Computed values

monoclinic I₆SnSr₂ (C2/m, monoclinic) was studied in optB86b-vdW, where its conduction-band effective mass equals 0.68 m_e. Within mBJ, monoclinic Al₃GaInN₇Y₂ (Cm, monoclinic) is found to have a conduction-band effective mass of 0.36 m_e. Within r²SCAN+D3(BJ), a 2D form of monoclinic ordered WS₁.₅Te₀.₅ (P2/m, monoclinic) (3 layers thick) is found to have a conduction-band effective mass of 0.55 m_e. Within r2SCAN, orthorhombic Mg₂S₂SeZn (Cmc2₁, orthorhombic) is found to have a conduction-band effective mass of 0.23 m_e. In3AsS3 (Cm) was studied in r2SCAN, where its conduction-band effective mass equals 0.14 m_e. KNaTl2O2 (Cm) was studied in WC, where its conduction-band effective mass equals 0.40 m_e. Within mTASK, Cs2IBr3F2 (I4mm) is found to have a conduction-band effective mass of 0.73 m_e. Within rVV10, a 2D form of orthorhombic BiFS (Pnma, orthorhombic) (2 layers thick) is found to have a conduction-band effective mass of 0.34 m_e. Within r2SCAN, monoclinic ordered GaP₀.₄As₀.₄Sb₀.₂ (C2, monoclinic) is found to have a conduction-band effective mass of 0.07 m_e. orthorhombic AsAu₂Cs (Cmcm, orthorhombic) was studied in N12, where its conduction-band effective mass equals 0.26 m_e. monoclinic Be₃Mg₃NiO₈ (C2/m, monoclinic) was studied in SCAN (remark: doubtful), where its conduction-band effective mass equals 0.92 m_e. Within HSEsol, rhombohedral sodium zirconium chloride (R3̄, rhombohedral) (remark: doubtful) is found to have a conduction-band effective mass of 3.21 m_e. Within OFR2, hexagonal AsNaRb₂ (P6₃/mmc, hexagonal) (remark: doubtful: the gap is so narrow that the bands may be inverted) is found to have a conduction-band effective mass of 0.11 m_e. orthorhombic AgAlHg₂S₄ (Ama2, orthorhombic) was studied in HSE06, where its conduction-band effective mass equals 0.17 m_e. trigonal strontium arsenide (P3̄m1, trigonal) was studied in PBEsol, where its conduction-band effective mass equals 0.42 m_e. Within HISS+SOC, monoclinic I₃InSn (C2/m, monoclinic) is found to have a conduction-band effective mass of 0.41 m_e. Within MS2, HgIn2PbBr4 (C2/m) is found to have a conduction-band effective mass of 0.36 m_e. Rb2In2Se3S (Pm) was studied in r2SCAN, where its conduction-band effective mass equals 0.18 m_e. Within rVV10, a sheet of SnZrBr6 (C2/m) (1 layer) is found to have a conduction-band effective mass of 0.72 m_e. Within r²SCAN+D3(BJ), a sheet of Mg2NiBr6 (C2/m) (2 layers) is found to have a conduction-band effective mass of 2.20 m_e. Within TASK, a sheet of GaAlS3 (Cmc21) (1 layer) is found to have a conduction-band effective mass of 0.32 m_e. Within PBEsol, orthorhombic AcNaPb₂S₃Se (Imm2, orthorhombic) is found to have a conduction-band effective mass of 0.26 m_e. Within optPBE-vdW, trigonal BaO₆PtTe (P312, trigonal) is found to have a conduction-band effective mass of 1.40 m_e. rhombohedral barium hexafluoroplumbate (R3̄, rhombohedral) was studied in mBEEF, where its conduction-band effective mass equals 0.89 m_e.